Computed values

Lu5Ir4Ge10 in P4/mbm | DFT (r2SCAN) | avg. Bader vol. (Lu) 14.8 Å³ | avg. Bader vol. (Ir) 22.6 Å³ | avg. Bader vol. (Ge) 18.7 Å³
Na2Si2O5 in Pna21 | DFT (r2SCAN) | avg. Bader vol. (Na) 8.9 Å³ | avg. Bader vol. (Si) 2.8 Å³ | avg. Bader vol. (O) 18.3 Å³